DFT results

| formula | case | theory | remark | average ICOHP of the Cl-Al bonds for added Cl coordinated to 1 Al [eV] | mean Cl-Al bond order (ICOBI) for added Cl bonded to 1 Al |
|---|---|---|---|---|---|
| slab of AlN(0001) passivated with OH on ¾ of its uppermost Al atoms and H₂O on the remaining ¼, at an added HCl coverage of 6.0 per nm² | surface unit cell of 1.00 nm² | r²SCAN+rVV10 | a rebuilt layer, which a real surface needn't reach; from a provisional projection; the polar slab has an unscreened field; the starting surface has a lower form | -6.34 | 0.72 |